Simulation summary

Calculations on Rb₄CdBr₆ (space group No. 167) with r2SCAN+rVV10 yield a density of states effective mass for electrons of 0.45 mₑ, a Nc at 300 K of 7.5e+18 cm^-3, an energy separation between the two lowest conduction bands of 0.66 eV, a hole effective mass mh* of 7.3 mₑ, a valence-band density-of-states effective mass of 13 mₑ and a 300 K effective density of valence-band states NV of 1.2e+21 cm^-3.
With r2SCAN+rVV10, we obtain for Cs₃Ac₃USe₈ (space group No. 166) a formation energy from the elements of -1.97 eV per atom.
With r²SCAN, we obtain for Y₂MgPt₃Ge₄ (space group No. 115) a modulus of rigidity (G) of 38.7 GPa, a Young's modulus of 105 GPa, a Poisson's coefficient ν of 0.36, a ρ of 9.57 g/cm3, a K of 121 GPa and a universal anisotropy factor AU of 0.72.
With r2SCAN+U+rVV10, we obtain for Rb₄LiMn₃Br₁₂ (space group No. 229) an average QTAIM charge of Rb of 0.87 e, an average QTAIM charge of Li of 0.91 e, an average QTAIM charge of Mn of 1.39 e and an average QTAIM charge of Br of -0.72 e.
Calculations on CaY₂Au₃ (space group No. 123) with r²SCAN yield a reflectance at a wavelength of 450 nm of 28 %, a reflectance at a wavelength of 550 nm of 43 %, a reflectance at a wavelength of 633 nm of 62 % and a reflectance at a wavelength of 650 nm of 65 %.
Calculations on alpha-Li₃AlH₆ with r²SCAN yield an average Bader volume per Li atom of 3.5 Å3, an average Bader volume per Al atom of 4.4 Å3 and an average Bader volume per H atom of 11.9 Å3.
With r²SCAN, we obtain for Pd₂SnTe (space group No. 187) (remark: metallic, and in good metals electrons carry most of the heat) a Pugh ratio (K/G) of 3.32, a longitudinal speed of sound of 4.06 km/s, a shear-wave speed cs of 1.88 km/s, an average acoustic velocity of 2.12 km/s, a Debye temperature TD of 229 K and a lower limit of lattice thermal conductivity of 0.57 W/m·K.
With r2SCAN+U+rVV10 shifted to the HSE06 gap, we obtain for Li2HgMnBr6 (space group R3) a n(0) of 2.07, an optical dielectric constant of 4.26, an index of refraction at 589 nm of 2.17, a long-wavelength birefringence of 0.018, a Δn(589 nm) of 0.013 and a direct-transition absorption onset at α = 1 × 10⁴ cm⁻¹ of 3.10 eV.
Calculations on C8H5BrN4 (space group P21/c) with r2SCAN+rVV10 shifted to the HSE06 gap yield a direct-transition absorption onset at α = 1 × 10⁴ cm⁻¹ of 4.12 eV, a calculated onset energy in excess of the band gap Eg of 0.15 eV, a direct-transition absorption onset at α = 10 × 10⁴ cm⁻¹ of 4.26 eV, an absorption coefficient at 589 nm from direct transitions of 0.00 per μm and a photovoltaic efficiency limit of a 0.5 μm film from direct optical transitions of 0.0 %.
Calculations on YMg₃Ag₂ (space group No. 194) with r²SCAN yield a perceptual lightness L* of 79, a CIELAB a* (+ red, − green) of 10, a CIELAB yellow-blue coordinate b* of -9 and a chroma (C*ab) of 14.
With r²SCAN, we obtain for Ca₂Au₆Si₃ (space group No. 189) a volume-specific absorption cross-section σ_abs/V of a small sphere in H₂O (400–700 nm) of 24 μm²/μm³ and a volume-specific absorption cross-section σ_abs/V of a small sphere in H₂O (700–1350 nm) of 4.6 μm²/μm³.
Calculations on KHg2CoO4 (space group I222) with r2SCAN+U yield an absolute value of the spin moment μS at the Co site (SOC included) of 2.83 Bohr magnetons, an absolute value of the spin moment μS at the O site (SOC included) of 0.19 Bohr magnetons and a spin contribution to the total magnetic moment with SOC of 4.00 μB per formula unit.